Computed values

* AgCu6 (R-3): HSE06 hybrid DFT (remark: doubtful: it includes the strain energy of another functional's geometry) energy of formation 0.06 eV per atom
* Cu3Zn (Pm-3m), (111) surface, 6.3 Å film: r2SCAN meta-GGA surface energy 1.37 J/m²
* V-Cr-Rh compound VCr2Rh5 (I4/mmm): PBEsol+DMFT largest lasting moment of a d shell in the paramagnet 1.480 μB, largest instantaneous moment of a d shell 2.542 μB, mass enhancement of the quasiparticles 2.173
* Y-Pt-Cu compound YPt2Cu2 (I4/mmm), (100) facet, 3.7 Å film: mTASK work function 3.44 eV
* ordered FeIr2Ga0.5Al0.5 (P4/mmm), neutral antisite Fe on the Al sublattice (Fe_Al), 32-atom cell: PBEsol+DMFT largest lasting moment of a d shell in the paramagnet 2.887 μB, largest instantaneous moment of a d shell 3.033 μB
* Au-Ag compound AuAg (Pmma): SevenNet-l3i5 (machine-learned potential) volume 18.1 Å³ per atom
* iron cobalt nickel selenide (FeCo2NiSe6) (R3), neutral antisite Ni on the Co sublattice (Ni_Co) (site 1 of 2), 30-atom cell: vdW-DF-C09 density of states within about 0.4 eV of the Fermi level 0.760 states/eV per atom
* CoAg (P-3m1), (10-10) surface, 4.7 Å film: r²SCAN+rVV10 (remark: doubtful: it includes the strain energy of another functional's geometry) surface energy 1.44 J/m²
* AgNa2PO4 (I-42m), neutral antisite Na on the Ag sublattice (Na_Ag), 32-atom cell, from the pure elements: mBEEF (remark: doubtful: it includes the strain energy of another functional's geometry) defect formation energy -2.96 eV
* Pd-Ni-Sn compound Pd9NiSn2 (P4/mmm): DFT (PBEsol) (remark: not the ground state; doubtful) density of states within about 0.4 eV of the Fermi level 1.065 states/eV per atom
* ordered Ga0.5Al0.5As (P1), Ge atom occupying an As lattice site (Ge_As) (site 1 of 6), 1 in 12: DFT-LDA calculated widest gap near the Fermi level 0.475 eV, calculated gap between filled and empty levels 0.000 eV
* Pt-Ni compound PtNi2 (C2/m): r2SCAN meta-GGA volume 12.3 Å³ per atom
* scandium hafnium antimonide (Sc3Hf2Sb3) (P6_3/mcm), In atom occupying a Sb lattice site (In_Sb), 1 in 12: mBEEF (remark: doubtful: it includes the strain energy of another functional's geometry) substitution energy 1.10 eV
* BaSF (C2/m), (100) facet, 5.9 Å film: HSE06 hybrid DFT ionization potential 4.00 eV
* ordered GaTe0.375Se0.625 (Cm), free-standing 2D crystal, 2 layers: HISS (remark: doubtful) electron affinity 3.92 eV
* TaHf2S4Se2 (P-1), Cl atom occupying a Se lattice site (Cl_Se), 1 in 8: r²SCAN+D3(BJ) lattice constant a 3.558 Å, lattice constant b 6.053 Å, lattice constant c 9.451 Å, mean distance from the doped site to its 3 nearest neighbours 2.690 Å, change in volume per atom -0.374 %